We ran PBE on Zr₂Nb₆C₃N₅ (P3m1, No. 156) (+3% biaxial strain in the (0001) plane) and found that its average DOS within approximately ±0.4 eV of the Fermi level is 0.552 states/eV per atom and its average in-plane normal stress (+ tensile, − compressive) is 10.27 GPa.